Computed values

Q: What does r2SCAN give for L10 titanium aluminide?
A: The cell volume per atom is 16 Å³/atom.

Task: estimate the r²SCANh result for TlZr₂O₅F (Cm, #8).
Answer: calculated band-gap energy 4.0 eV